DFT results

crystal; symmetry; system; method; remark; result
6R-tantalum(IV) selenide; -; Re_Ta defect (site 2 of 2), 1 in every 8 substituted; r2SCAN+rVV10; -; substitution energy 1.10 eV
MoNbB2; Amm2; Ta_Nb defect, 1 in every 7 substituted; rSCAN; -; density of states within about 0.4 eV of the Fermi level 0.362 states/eV per atom
Ag2IrY3; P-3m1; (10-10) face, film 8.6 angstroms in thickness; r2SCAN meta-GGA; -; density of states within about 0.2 eV of the Fermi level 0.691 states/eV per atom
AgPd2La3; R-3c; (11-20) face, film 11.5 angstroms in thickness; r2SCAN+D3(BJ)-ATM; -; work function 2.48 eV
Al2BAs3; -; (010) film, about 11 Å thick (on the ordered crystal's own axes), with P for the outermost As; PBEsol+D3; -; calculated smallest direct gap 0.750 eV
ordered Sr0.375Ca0.625; R-3m; v_Sr[0] defect (next to 12 Sr), 32-atom simulation cell; DFT (PBEsol); -; density of states within about 0.4 eV of the Fermi level 1.230 states/eV per atom
delta-Sb2Te; -; Se_Te defect (3-fold site), 16.7% Se doping; r2SCAN+D3(BJ); -; "lattice constant a 4.285 Å; lattice constant c 17.66 Å; mean distance from the doped site to its 3 nearest neighbours 2.847 Å; change in volume per atom -1.634 %"
Nb5Ti; Cmmm; (100) face, film 9.2 angstroms in thickness; r2SCAN meta-GGA; -; surface energy 2.15 J/m²
Zn3Cd2MgO6; P31m; -; r2SCAN meta-GGA; -; energy of formation -1.66 eV per atom
Pd12Ca; P6/mmm; -; PET-OMAD-S (machine-learned potential); -; "shear modulus (Hill average) 39.62 GPa; Young's modulus (Hill average) 110.0 GPa; elastic constant C11 226.4 GPa; elastic constant C12 135.6 GPa; elastic constant C13 120.2 GPa; elastic constant C33 260.8 GPa"
AuRbCsP; Ama2; -; DFT (PBEsol); -; "hole mass (harmonic mean over directions) 1.517 m_e; shear modulus (Hill average) 7.05 GPa; Young's modulus (Hill average) 18.94 GPa; Poisson's ratio (Hill average) 0.344; longitudinal speed of sound in a polycrystal 2.262 km/s; transverse speed of sound in a polycrystal 1.103 km/s"
ordered RbKAgAs0.5P0.5; Pm; -; PET-OMAD-S+D3(BJ) (machine-learned potential); -; energy of mixing from RbKAgP and RbKAgAs in the P21/m structure 1.114 meV/atom
GaCu4P10; R3m; v_Cu[0] defect (4-fold site), 30-atom simulation cell; r2SCAN meta-GGA; -; "mean outward shift of the defect site's first shell of neighbours -0.105 Å; largest shift of a host atom 0.106 Å"
BiMgCs; P4/nmm; (100) face, film 5.0 angstroms in thickness; TM; -; electron affinity 1.58 eV
wolframite-type InVO4; P2/c; Te substituting for In, 1 in 4; HSE06 hybrid DFT; -; "calculated gap between filled and empty levels 2.117 eV; net spin moment of the cell 1 μB; largest spin moment on one atom 0.953 μB"
VCsSe3; C2221; Va_Se[0] defect (next to 2 V), 40-atom supercell, referenced to the pure elements; r2SCAN+D3(BJ); doubtful: it includes the strain energy of another functional's geometry; defect formation energy 0.06 eV